We ran r2SCAN on Sr2CuP2 (No. 12) and found that its G is 40.5 GPa, its Young's modulus is 99.4 GPa, its Poisson's ratio (μ) is 0.23, its ρ is 4.35 g/cc, its B is 60.8 GPa and its universal anisotropic index is 0.40.